DFT results

We ran r²SCAN on triclinic Cr4O7 (P-1, #2) and found that its heat of formation is -2.3 eV atom⁻¹.

We ran r²SCAN on hexagonal B3Ru2 (P63/mmc, #194) and found that its heat of formation is -0.4 eV atom⁻¹.

When MoFe3Al6Si2 (P4/mmm) (no spin) is calculated with r²SCAN, the heat of formation is -0.3 eV atom⁻¹.

We ran r2SCAN+U+rVV10 on monoclinic Nb2O7V (Cm, #8) (remark: the magnetic order is undecided) and found that its magnetic moment is 0.1 μ_B/atom.

We ran r²SCAN on triclinic BGaO5Si (P-1, #2) and found that its calculated minimum direct energy gap is 5.36 eV.

We ran r2SCAN+U on CrRh3O6 (Pc) and found that its D_calc is 7.60 g cm⁻³ and its signed distance to the hull of all other phases (positive above) is 28 meV atom⁻¹.

We ran HSE on rhombohedral GeIrLi2O6 (R3, #146) and found that its calculated band gap is 1.8 eV.

We ran r²SCAN on the (100) surface of HfCoNi4 (F-43m) and found that its surface energy is 2.5 J/m^2.